{"compound": "zircon-type HfSiO4", "system": "substitutional zinc on the hafnium site, net spin 1 μB at charge +1 and 0 μB at charge 0", "method": "HISS", "remark": "the same atoms are lower as another defect; this method missed its lab check", "transition level ε(+/0) measured from the VBM [eV]": 1.07, "transition level ε(+/0) measured down from the CBM [eV]": 7.14}